r²SCAN predicts that Ba6Ti5OS15 (C2221) has a nearest-neighbour Ti–O distance of 1.85 Å, a nearest-neighbour Ti–S distance of 2.27 Å and a nearest-neighbour Ba–S distance of 3.15 Å.

r²SCAN gives Cr3FeP4 (Pm) a plasma frequency of 1.86 eV, an rms band velocity at the Fermi level of 2.14 ×10⁵ m/s, a product of electrical resistivity ρ and carrier mean free path λ of 36.0 ×10⁻¹⁶ Ω m², a minimum plasma frequency of 1.59 eV, a largest principal plasma frequency of 2.21 eV and a resistivity–mean free path product along the best axis of 27.2 ×10⁻¹⁶ Ω m².

HSE06 predicts that TiSi2O6 (Pbca) has a calculated band gap E_g of 6.0 eV.

r2SCAN+rVV10 predicts that NiZr2Te4 (Cm) has an average Bader charge of Ni of -0.12 e, an average Bader charge of Zr of 1.69 e and an average Bader charge of Te of -0.81 e.

r2SCAN+U predicts that BaNp6F25 (R-3m) has an average Bader charge of Ba of 1.83 e, an average Bader charge of Np of 2.83 e and an average Bader charge of F of -0.75 e.

r2SCAN+U+rVV10 predicts that Mn3GeBr8 (R-3m) has a maximum spin moment within an atomic sphere of 4.57 μ_B.

r²SCAN gives AgTa2O6 (C2/m) an electron effective mass in a direction tilted 15 degrees from the perpendicular to the ab plane of 1.0 mₑ, a b-axis electron effective mass of 5.3 mₑ and an electron effective mass in a direction tilted 15 degrees from the a axis of 8.1 mₑ.

r2SCAN+rVV10 predicts that Na3PaNp2Se6 (C2/m) has a modulus of the Pa atomic spin moment with SO coupling of 1.15 μ_B, a modulus of the Np atomic spin moment with SO coupling of 3.63 μ_B and a total spin mag. moment incl. SO coupling of 9.67 μB per formula unit.